| Compound | Case | Theory | Remark | Ir 4f7/2 binding energy (referenced to the Fermi level, calibrated to one measured line) [eV] | Ir 4f7/2 relative binding energy (substrate line set to zero) [eV] |
|---|---|---|---|---|---|
| (2×2) phase of fcc-site O on Ir(111) at 1/4 ML coverage | surface Ir atom (bonded to 9 Ir, and to O of the adsorbate; 1.2 Å below the adsorbate-free surface's top heavy atom; one of 2 alike) beside intact adsorbed hexafluoroacetylacetone (enol), coverage 0.98 per nm² | RPBE ΔSCF on r²SCAN+rVV10 geometries | its lab check passed, but had no case like this; a bond of the surface opens | 60.51 | -0.30 |